CdNa4OF4 (space group I4/mmm, tetragonal) by HSE => calculated bandgap 2.17 eV
Mo2MnB2 (space group P4/mbm) by r2SCAN+rVV10 => net magnetization 0.00 Bohr magnetons per atom